Computed values

Within PET-OMAD-S (machine-learned potential), Mo3Pd2 [I4/mmm] is found to have a formation energy of 0.05 eV per atom. Within r²SCAN, Tl2MnSnTe4 [I-42m] is found to have a magnetic moment of 0.00 μB per atom. Zn2BiI [P4/mmm] was studied in PET-OMat-S (machine-learned potential) (remark: without LO-TO splitting), where its highest zone-center phonon equals 104 cm⁻¹. Within LDA, Li2NbVSe4 [P-6m2] is found to have an electron effective mass of 1.04 electron masses. Within GW (G0W0 from r2SCAN), Zn5SeTe4 [Cm] (under uniaxial strain of +3% in the [001] direction, other dimensions fixed) is found to have a calculated smallest direct gap of 2.116 eV. Within HSE06, K3AlF6 [Fm-3m] (+2% biaxial strain in the (001) plane, other dimensions held) is found to have a mean distance to the nearest neighbour of 2.145 Å, a shortest distance from F to its first shell of neighbours of 1.810 Å and a longest distance from F to its first shell of neighbours of 1.828 Å. VFeIrNi [Pmmm] (-0.5% biaxial strain in the (001) plane) was studied in PBEsol+DMFT, where its calculated band gap equals 0.00 eV. AgAuCdSiSe4 [I-4] was studied in HSE06, where its electron effective mass equals 0.11 electron masses. Within r2SCANh, CdPb2ZnO4 [Imm2] is found to have a calculated smallest direct gap of 2.461 eV. Within PBEsol, NaAg3HfTe4 [P-43m] (+1.6% uniaxial strain along [001]) is found to have an electron effective mass of 0.55 electron masses. Within SevenNet-l3i5 (machine-learned potential), MoPtCo [Cmmm] is found to have a volume of 14.0 Å³ per atom. RuCuP [F-43m] was studied in PET-OMat-S (machine-learned potential), where its shear modulus (Hill average) equals 61.66 GPa, its Young's modulus (Hill average) equals 167.1 GPa, its elastic constant C11 equals 283.6 GPa, its elastic constant C12 equals 145.4 GPa, its elastic constant C44 equals 57.14 GPa and its Poisson's ratio (Hill average) equals 0.355.